With hybrid DFT (HSE06), we obtain for PtAuAl4 [P4/mmm] (remark: doubtful: the cell and its end members may not have kept one structure) an excess enthalpy over a mechanical mixture of Fm-3m AuAl2 and Fm-3m PtAl2 of 0.746 meV atom⁻¹.